DFT results

a-InGaZnO4 model prepared by cooling at 270 K/ps, O atom (bonded to 1 In, 1 Ga and 1 Zn; 2.59 Å from the defect) at an O vacancy holding one H (charge -1; as H on metal; the missing O was bonded to 1 In, 1 Ga and 2 Zn; nearest metals Ga at 1.9 Å, Zn at 2.1 Å, In at 2.3 Å, Ga at 2.4 Å and Zn at 2.5 Å)
functional: HSE06 on r2SCAN geometries
remark: such values missed their lab check; a learned potential made the glass; metals trap two of the electrons, and in HSE06 such forms are almost never as stable as charge +1
nuclear quadrupole coupling constant C_Q of ¹⁷O: 5.08 MHz